First-principles data

When La3Ru2Cu [P4/mmm, #123] is calculated with r2SCAN, the Cu 3d electron count per atom (filled states) is 9.7 and the mean energy of the filled copper 3d states measured from the Fermi level is -3.07 eV. We ran r2SCAN on Sr3Ca5Zn2 [P4/mbm, #127] and found that its zz component of the Zn electric-field-gradient tensor in its principal axis system is 0.49 ×10²¹ V/m², its asymmetry parameter of the electric field gradient at Zn is 0.71, its magnitude of e²qQ/h at the Zn site is 1.46 MHz and its frequency of the uppermost Zn NQR line is 0.405 MHz. When K2Os(NO)(NO2)2Cl3 [P2_1/m, #11] is calculated with r2SCAN, the Cl 3p electron count per atom (filled states) is 5.5, the occupied Cl 3p band center relative to the valence band maximum is -1.93 eV, the O 2p electron count per atom (filled states) is 4.4 and the occupied O 2p band center relative to the valence band maximum is -3.96 eV. When Hf6CoSn2 [P-62m] is calculated with r2SCAN, the Re(ε) at 633 nm is 2.5 and the imaginary dielectric function ε2(633 nm) is 19. When YTeO3(NO3) [Cmce, #64] is calculated with r2SCAN+rVV10, the Te 5p electron count per atom (filled states) is 1.9, the occupied Te 5p band center relative to the valence band maximum is -3.76 eV, the O 2p electron count per atom (filled states) is 4.7 and the occupied O 2p band center relative to the valence band maximum is -2.99 eV. When YZnSi [P-6m2, #187] is calculated with r2SCAN, the Y 4d electron count per atom (filled states) is 2.3, the mean energy of the filled yttrium 4d states measured from the Fermi level is -2.25 eV, the Zn 3d electron count per atom (filled states) is 9.9, the mean energy of the filled zinc 3d states measured from the Fermi level is -7.77 eV, the Si 3p electron count per atom (filled states) is 3.6 and the mean energy of the filled silicon 3p states measured from the Fermi level is -2.80 eV. When Ca3SnCl2 [Immm, #71] is calculated with HSE06, the calculated minimum direct energy gap is 0.37 eV, the calculated band gap with SOC is 0.22 eV and the calculated lowest direct bandgap including spin-orbit interaction is 0.36 eV. When KNaYCl5 [C2/c, #15] is calculated with r2SCAN, the band gap Eg neglecting spin-orbit coupling (r2SCAN) is 5.33 eV. We ran r2SCAN on Pt5Zn [C2/m, #12] and found that its E_f is -0.2 eV atom⁻¹. When SrMg9Al3 [C2/m] is calculated with r2SCAN, the electron population outside the atomic regions per formula unit is 0.65. When Be2CoF6 [C2/c, #15] is calculated with r2SCAN+U, the volume is 11 Å³ per atom. When Nb14IrGa [Cmmm, #65] is calculated with r2SCAN, the Re(ε) at 633 nm is -9.5 and the imaginary dielectric function ε2(633 nm) is 26. When FeNi3 [I4/mmm, #139] is calculated with r2SCAN, the ε2^inter(3 eV) is 13 and the ε2^inter(5 eV) is 4.9. When Fr2NiF5 [P4/mmm, #123] is calculated with r2SCAN+U, the magnetization M is 0.0 μ_B/atom. We ran r2SCAN on the Mössbauer signal from 119Sn nuclei in Zn2Sn2As3N [C2, #5] and found that its Sn isomer shift relative to CaSnO3 or SnO2 is 1.70 mm/s, its Mössbauer quadrupole splitting of tin is 0.42 mm/s, its zz component of the Sn electric-field-gradient tensor in its principal axis system is -4.85 ×10²¹ V/m² and its asymmetry parameter of the electric field gradient at Sn is 0.58. We ran r2SCAN on TaRhGe [P-6m2, #187] and found that its shortest Rh–Ge bond length is 2.47 angstrom and its shortest Ta–Rh bond length is 2.86 angstrom.